First-principles data

HgCdCs$_{2}$Br$_{6}$ [P$\bar{3}$m1] by DFT (PBEsol) (remark: doubtful: the cell and its end members may not have kept one structure) -> energy relative to the composition-weighted average of CsCdBr$_{3}$ and CsHgBr$_{3}$ in their P63/mmc forms 0.095 meV atom⁻¹